| crystal | case | theory | remark | q(EF = E_VBM), a-InGaZn4O7 [e] | stable charge state with the Fermi level at the conduction band minimum of a-InGaZn4O7 [e] |
|---|---|---|---|---|---|
| an O vacancy with added 2 H near the interface of amorphous Al2O3 on amorphous InGaZn4O7 | 0.2 Å into the amorphous Al2O3 from interface 1 | DFT (r2SCAN) | one site in one model; shallow levels aren't counted; the passivant doesn't stay bonded at the defect; a nearby site is lower; a lower state of another sort isn't counted; its depth differs with its charge | 4 | 2 |